r²SCAN+D3(BJ) predicts that a neutral H_i center in Sc-Pd-Cu-Sn compound ScPdCuSn (#216) (periodic cell with 32 atoms) has a density of states within about 0.4 eV of the Fermi level of 0.298 states/eV per atom.
PBEsol predicts that a (001)-oriented surface of YHfSb (yttrium hafnium antimonide) (#129) (film thickness 8.1 Å) has a work function of 2.34 eV.
HSE06+BSE gives an isolated sheet of MgPSe3 (#148) (1L) a binding energy of the lowest direct exciton of 0.850 eV.
PBEsol predicts that NbMoWPt2Si6 (#8) has a density of states within about 0.4 eV of the Fermi level of 0.468 states/eV per atom, a shear modulus (Hill average) of 75.50 GPa, a Young's modulus (Hill average) of 201.4 GPa, a highest zone-centre vibration of the computed cell of 400.4 cm⁻¹, an energy of mixing from NbMo2Pt2Si6 and NbW2Pt2Si6 in the Cm structure of 0.003 meV/atom and a Poisson's ratio (Hill average) of 0.334.
In the lab, undoped IrP2 (P21/c) shows an optical gap of 1.1 eV (298 K). r2SCAN gives a Ru_Ir center in IrP2 (iridium phosphide) (#14) (1-in-12 replacement) a computed widest gap near the Fermi level of 0.704 eV and a computed gap between filled and empty levels of 0.000 eV.
PBEsol predicts that Co2NiGa3 (P4/mmm) has a lattice constant a of 2.784 Å, a lattice constant c of 8.982 Å, a density of 9.202 g/cm³, a mean distance to the nearest neighbour of 2.467 Å and a mean distance from Co to its 8 nearest neighbours of 2.463 Å.
HSE06 gives La2YScO6 (R3) a bulk modulus of 133 GPa.
r²SCAN+D3(BJ) gives HfSHBr (R3m) a formation energy of -1.48 eV per atom.
r2SCAN predicts that the V-Co-Ga compound VCo4Ga3 (#139) has a bulk modulus of 196 GPa.
r2SCAN predicts that a S_O center (next to 3 Hf and 3 Zr) in ordered Hf0.75Zr2.25O (#155) (1-in-8 replacement) (remark: doubtful) has a substitution energy of 2.98 eV.
N12 predicts that LiEuH3 (lithium europium hydride) (#221) has a density of states within about 0.4 eV of the Fermi level of 0.686 states/eV per atom, a spin polarisation near the Fermi level of 99.16 % and a largest spin moment on one atom of 6.700 μB.
HSE06 gives a neutral V_O center in K2LaO6I (#225) (periodic cell with 40 atoms) a computed widest gap near the Fermi level of 2.974 eV and a computed gap between filled and empty levels of 2.974 eV.
PBEsol gives Na2MnP2O7 (#2) a largest spin moment on one atom of 4.299 μB.
optB88-vdW predicts that HfNb2Zr3GeSi2 (#38) has a density of states within about 0.4 eV of the Fermi level of 0.539 states/eV per atom.
r²SCAN+SOC predicts that a neutral Te-on-P antisite in La4GePTe2 (P2/m) (32-atom cell, from the pure elements) (remark: doubtful: it includes the strain energy of another functional's geometry) has a formation energy of 0.05 eV.
r2SCAN predicts that a (100)-oriented surface of La2Sb (lanthanum antimonide) (#129) (film thickness 9.2 Å) has a mean distance to the nearest neighbour of 3.265 Å, a distance between the film's outermost nuclei of 7.382 Å and a shortest distance between two atoms of 3.208 Å.
HSE06 predicts that a neutral V_La center (site 4 of 5) in La-In-Sn compound La14InSn (#123) (periodic cell with 32 atoms) has a density of states within about 0.4 eV of the Fermi level of 1.124 states/eV per atom.
r2SCAN gives La2Pt3HfGe4 (P-4m2) a lattice constant a of 4.321 Å and a lattice constant c of 10.85 Å.
r2SCAN predicts that Ba2Zn4Ga3Si (P-4m2) has a density of states within about 0.4 eV of the Fermi level of 0.428 states/eV per atom.
LDA gives the (010) surface of MgY2Te4 (C2/m) (4.3 Å film) an electron affinity of 4.05 eV.
HSE03 predicts that In3AsS3 (010) (#8) (film thickness 6.1 Å) has an electron affinity of 4.32 eV.
r2SCAN gives a neutral V_In center in Sc2InS4 (scandium indium sulfide) (#141) (28 atoms per supercell, pure elements as reference) a formation energy of -0.67 eV.
HSE06 predicts that Mn2Ag2AsS6 (110) (#12) (film thickness 15.2 Å) (remark: not the ground state) has a density of states within about 0.2 eV of the Fermi level of 0.163 states/eV per atom, a spin polarisation near the Fermi level of 93.30 % and a largest spin moment on one atom of 3.747 μB.
HSE06 gives a (10-10)-oriented surface of Ir-Rh compound Ir7Rh2 (#162) (film thickness 8.1 Å) a computed band gap of 0.00 eV.
r²SCAN-L predicts that a Co_Ni center in rhombohedral La2MnNiO6 (1-in-4 replacement) has a net spin moment of the cell of 20.99 μB and a largest spin moment on one atom of 2.853 μB.
LDA predicts that a Hg_In center in delafossite AgInO2 (#166) (1-in-7 replacement) has a largest spin moment on one atom of 0.064 μB.
PBEsol gives the (10-10) surface of TaMo5 (P-3m1) (7.7 Å film) a work function of 4.25 eV.
r²SCAN+D3(BJ)-ATM gives the Rh-Ag-In compound Rh5AgIn4 (#123) a volume of 16.1 Å³ per atom.
vdW-DF3-opt2 gives the (11-20) surface of GaAl4AsSb4 (R3m) (6.4 Å film) an ionization potential of 5.13 eV.
PET-OMat-S (machine-learned potential) gives the Ta-V-Ni-Zn compound Ta2VNi6Zn3 (#65) a formation energy of -0.24 eV per atom.
PET-MAD-S 1.6 (machine-learned potential) gives S substituting for B in Ta3B2 (P4/mbm) (1 in 12) a substitution energy of 0.46 eV.
r2SCAN predicts that a (101)-oriented surface of Ti-Fe-Ga compound Ti4Fe5Ga (#123) (film thickness 5.7 Å) (remark: doubtful) has a work function of 3.69 eV.